[PBEsol on HSE06 geometries] wurtzite aluminum nitride (P6₃mc), complex of a N vacancy and a substitutional Zn impurity at the Al site, charge -1, spin 1/2, about Cs symmetry, nucleus: Al with 4 N at 1.87 to 1.89 Å, 3.05 Å from the atom with the most spin (remark: the isotropic part lacks core polarization): ²⁷Al Fermi contact coupling A_iso = 17.7 MHz, axial part b of the aluminum-27 hyperfine interaction (A∥ = A_iso + 2b) = 1.29 MHz
[r2SCAN on HSE06 geometries] α-Al2O3 (R-3c), N on O's site next to Si on Al's site, charge +1, spin 1/2, about C1 symmetry, nucleus: Al with 5 O at 1.82 to 1.99 Å and 1 N at 2.16 Å, 2.16 Å from the atom with the most spin (remark: the isotropic part lacks core polarization): ²⁷Al Fermi contact coupling A_iso = 0.70 MHz, axial part b of the aluminum-27 hyperfine interaction (A∥ = A_iso + 2b) = 3.33 MHz